Calculated properties

At the HSE06+TS (on r2SCAN+rVV10's structures) level, WSi2N4 [R3m, No. 160] (scheme: MBD-FI, parts: layers) shows an E_exf (HSE06+TS) of 49.4 meV/Å².
According to HSE06+TS, 2H-MoTe2 [P63/mmc] (scheme: MBD-FI, parts: layers) has an E_exf (HSE06+TS) of 31.6 meV/Å².